DFT results

gas-phase reaction Mo(MeCp)(CO)(NO) + cyclo[NHSiH2NHSiH2] → MoH(cyclo[NSiH2NHSiH2])(MeCp)(CO)(NO), second reactant: a molecular model of a silazane ring of two Si; surface modeled: silicon nitride by ωB97X-D3(BJ) -> Mo partial charge in the first reactant (Hirshfeld scheme) 0.43 e